DFT results

* hydroxylated α-cristobalite SiO2(101) (single silanols, 4.9 OH/nm²), band of the Hf-O stretch of OH bonded to Hf (the 3rd highest in wavenumber of 3 such; 2 modes per cell) at the reacting site before the step Hf-O-H* + HfCl4 → Hf-O-HfCl3* + HCl (earlier: HfCl4 binds at O-H and loses Cl as HCl, then H2O replaces the grafted group's Cl with OH, releasing HCl (three times)), 1.6 nm² supercell: GGA-PBEsol (remark: not checked against measurements) IR intensity per cell from the dynamic dipole normal to the surface 2.3 km/mol
* bare Cu(111), full inhibitor layer of methanesulfonic acid (bound by MeSO3H → CH3SO3* + ½ H2), 1.48 nm² cell, 5.4 molecules per nm²: r2SCAN+rVV10 average O-Cu bond length to the surface 2.07 Å, mean charge of a molecule's largest adsorbed fragment from Bader analysis -0.69 e, supercell dipole moment change from the uninhibited surface, positive when the positive end points to the vacuum 0.70 e Å
* amorphous gallium zinc oxide with Ga:Zn = 1:5: r²SCAN (remark: a learned potential made the glass) 3-fold coordinated O fraction 27 %, 4-fold coordinated O fraction 71 %, 5-fold coordinated O fraction 2 %
* cubic rhodium aluminide (RhAl) (space group Pm-3m, No. 221), unsupported 4-nm-thick nanosheet with (110) faces, made, 19-monolayer film, J ∥ [001], 300 K: r²SCAN (remark: not checked against measurements) width-normalized ballistic conductance at ΔEF = -0.2 eV 21.9 G₀/nm, width-normalized ballistic conductance at ΔEF = -0.1 eV 23.5 G₀/nm, width-normalized ballistic conductance at ΔEF = +0.1 eV 26.3 G₀/nm, width-normalized ballistic conductance at ΔEF = +0.2 eV 29.6 G₀/nm
* a-Al2O3 with a surface OH coverage of 7.2 per nm², reaction O-[C3H9Si]* + WCl5 → O-WCl4* + [C3H9Si]Cl at a full inhibitor layer of (dimethylamino)trimethylsilane (bound by SiMe3(NMe2) + H* → SiC3H9* + C2H7N; 2.7 per nm²), less one molecule per cell,, 10 Pa gas pressure, 1.11 nm² cell: transition-state theory on rev-vdW-DF2//r2SCAN+rVV10 (remark: not checked against measurements; one patch of a glass that a learned potential made; the slab has a lower form; with estimated vibrations) log10 of the site-normalized net reaction rate in s⁻¹ at 250 °C, with competing channels neglected -4.1, log10 of the site-normalized net reaction rate in s⁻¹ at 400 °C, with competing channels neglected -3.4, log10 of the site-normalized net reaction rate in s⁻¹ at 550 °C, with competing channels neglected -3.0
* In in place of one Ru atom 0.7 Å below the Ru(10-10) surface, In relaxes off the site: rev-vdW-DF2 (remark: this method missed its lab check on pure metals) substitutional impurity formation energy (μ_In set by gaseous InH3 minus 3/2 H2, μ_Ru by bulk solid Ru) -2.95 eV, segregation energy relative to the equivalent site 4.6 Å below the surface (negative if this site is favored) -1.98 eV
* gas-phase unimolecular decomposition of the InBr3(CO) cation to the InBr3 cation and neutral CO: ωB97M-V//ωB97X-D3(BJ) (remark: not checked against measurements) dissociation energy at 0 K 0.60 eV
* the gas-phase dissociative electron attachment e⁻ + Rh(CO)2(NO) → Rh(CO)(NO)⁻ + CO: ωB97M-V//ωB97X-D3(BJ) (remark: not checked against measurements; spin-contaminated) reaction threshold energy from thermochemistry at 0 K -0.10 eV
* CuAu-ordered GaAlAs2 (space group P-4m2), Sb on Al's site, an ordered alloy: DD-RSH-CAM zero-phonon transition energy for electron capture by the q = +2 defect 1.04 eV, Franck–Condon shift for electron capture at charge +2 0.22 eV, average phonon energy for electron capture in charge state +2 28 meV, lower-bound estimate of the Huang–Rhys parameter S for electron trapping in charge state +2 7.7, classical energy barrier to non-radiative electron capture by the defect in charge state +2 0.79 eV, PL peak position for radiative electron capture by the +2 charge state 0.83 eV
* amorphous Ga2O3, O atom (bonded to 3 Ga; 3.69 Å from the defect) at an O vacancy holding one H (charge +1; as H on metal; the missing O was bonded to 3 Ga; nearest metals Ga at 1.8 Å, Ga at 2.0 Å, Ga at 2.3 Å, Ga at 3.1 Å and Ga at 3.2 Å): LAK on r2SCAN geometries (remark: such values missed their lab check; a learned potential made the glass) ¹⁷O quadrupolar coupling constant C_Q 4.88 MHz
* wurtzite GaN co-doped with Li (8.33% of cation sites) and Hf (16.7% of cation sites), σ = 0, monodomain, single SQS configuration, Ga36Hf8Li4N48: DFT-LDA (remark: not checked against measurements) elastic constant C11 286 GPa, elastic constant C12 129 GPa, elastic constant C13 109 GPa, elastic constant C33 254 GPa, elastic constant C44 75 GPa
* gaseous Ir(SiH2Cl)(CO)3: ωB97X-D3(BJ) dipole moment μ 2.73 D